Task: estimate the ωB97M-V//r2SCAN+rVV10 result for the reaction Sn* + 4 F* + 4 SiBr4(g) → Sn vacancy + SnBr4(g) + 4 SiFBr3(g) at a top Sn atom (originally bonded to 5 O and 1 F) on fluorinated rutile SnO₂ (110) facet with 9.3 × 10¹⁴ F atoms/cm² (surface unit cell of 1.29 nm²) (remark: r2SCAN+rVV10 missed its lab check on which materials etch; sensitive to the slab's thickness).
Answer: overall reaction energy per removed atom 1.60 eV

Task: estimate the rev-vdW-DF2//r2SCAN+rVV10 result for the reaction Al* + 3 F* + PEt3(g) → AlF3(PEt3)(g) at the added Al atom (originally bonded to 5 F) on α-AlF3(01-12) with one added AlF3 unit (1.92 nm² cell) (remark: not checked against measurements).
Answer: overall reaction energy per removed atom 1.25 eV

Q: What does ωB97M-V//r2SCAN+rVV10 give for the reaction Hf* + 4 F* + 4 H2(g) → Hf vacancy + HfH4(g) + 4 HF(g) at a top Hf atom (originally bonded to 6 F; already out on the surface, 6.3 Å from its lattice site) on fluorinated m-HfO₂(1̄11) with 18.3 F/nm² (rebuilt surface structure, A_cell = 1.31 nm²) (remark: r2SCAN+rVV10 missed its lab check on which materials etch; the last uptake includes an O atom's return to its site; the surface has many rebuilt forms, and lower ones may exist; the surface is metastable, as it has a lower form)?
A: The overall reaction energy per removed atom is 11.60 eV.

Q: What does HSE06-D3(BJ)//r2SCAN+rVV10 give for the reaction Ga* + 3 F* + Hacnac(g) → Ga vacancy + GaF2(acnac)(g) + HF(g) (acnac = 4-iminopent-2-en-2-olate) at a top Ga atom (originally bonded to 5 F) on fivefold site of GaF₃(011̄2) (surface unit cell of 2.01 nm²) (remark: r2SCAN+rVV10 missed its lab check on which materials etch)?
A: The overall reaction energy per removed atom is 3.08 eV.

Task: estimate the ωB97M-V//r2SCAN+rVV10 result for the reaction Sn* + 4 F* + 2 CO(g) → Sn vacancy + SnF4(CO)2(g) at a top Sn atom (originally bonded to 6 F) on SnF₄ surface with (001) orientation (surface unit cell of 1.65 nm²) (remark: not checked against measurements).
Answer: overall reaction energy per removed atom 3.83 eV

Task: estimate the HSE06-D3(BJ)//r2SCAN+rVV10 result for the etch reaction BaF2(s) + pyridine(g) → BaF2(py)(g) (py = pyridine) of solid BaF₂ [Fm-3m] (remark: only r2SCAN+rVV10 has a lab check's verdict).
Answer: overall reaction energy per removed atom 3.28 eV

Q: What does r2SCAN+rVV10 give for the etch reaction MnCl2(s) + 2 THF(g) → MnCl2(THF)2(g) of bulk MnCl2 [R-3m]?
A: The overall reaction energy per removed atom is 0.34 eV.

Task: estimate the HSE06-D3(BJ)//r2SCAN+rVV10 result for the etch reaction LaCl3(s) + HCOOH(g) → LaCl2(HCOO)(g) + HCl(g) of solid LaCl₃ [P63/m] (remark: only r2SCAN+rVV10 has a lab check's verdict).
Answer: overall reaction energy per removed atom 3.46 eV

Task: estimate the ωB97M-V//r2SCAN+rVV10 result for the reaction Zn* + 2 F* + 2 Al(CH3)3(g) → Zn vacancy + Zn(CH3)2(g) + 2 AlF(CH3)2(g) at a top Zn atom (originally bonded to 5 F) on ZnF2(101) (1.32 nm² cell) (remark: r2SCAN+rVV10 missed its lab check on which materials etch).
Answer: overall reaction energy per removed atom 1.07 eV

Task: estimate the r2SCAN+rVV10 result for the reaction Mg* + 2 Cl* + CH3COOH(g) → Mg vacancy + MgCl(CH3COO)(g) + HCl(g) at a top Mg atom (originally bonded to 5 Cl) on MgCl₂ surface with (101̄4) orientation (surface unit cell of 1.56 nm²) (remark: this method missed its lab check on which materials etch).
Answer: overall reaction energy per removed atom 3.11 eV

Q: What does HSE06-D3(BJ)//r2SCAN+rVV10 give for the etch reaction CuCl(s) + HNMe2(g) → Cu(NMe2)(g) + HCl(g) of solid CuCl [F-43m] (remark: only r2SCAN+rVV10 has a lab check's verdict)?
A: The overall reaction energy per removed atom is 4.19 eV.

Q: What does rev-vdW-DF2//r2SCAN+rVV10 give for the etch reaction PbF2(s) + CO(g) → PbF2(CO)(g) of solid PbF₂ [Fm-3m] (remark: only r2SCAN+rVV10 has a lab check's verdict)?
A: The overall reaction energy per removed atom is 2.10 eV.